DFT results

Calculations on Au2 Ge4 Sr3 (space group C2/m) with DFT (r2SCAN) yield a states at the Fermi level per eV per atom of its element (Sr 4d) of 0.41, a states at the Fermi level per eV per atom of its element (Au 5d) of 0.099, a states at the Fermi level per eV per atom of its element (Ge 4s) of 0.013 and a states at the Fermi level per eV per atom of its element (Ge 4p) of 0.40.

With r2SCAN shifted to the HSE06 gap, we obtain for CuPt-ordered Ga2AsP (space group R3m) a calculated onset above band gap of 0.23 eV, an onset of direct absorption at 10 per μm of 3.02 eV, a direct absorption at 589 nm of 1.2 per μm and an efficiency of an ideal solar cell 0.5 μm thick by direct absorption of 19.8 %.

With DFT (r2SCAN), we obtain for C3 Si3 Ta2 V4 (space group C2/c) a states at Fermi level with spin-orbit coupling of 0.54 per eV per atom and a cohesive energy with spin-orbit coupling of 6.44 eV/atom.

Calculations on Cd2 F1 Sb5 Sr5 (space group Cmcm) with r2SCAN+rVV10 yield a mean Bader basin volume (Sr) of 20.2 Å³, a mean Bader basin volume (Cd) of 24.8 Å³, a mean Bader basin volume (Sb) of 44.3 Å³ and a mean Bader basin volume (F) of 16.8 Å³.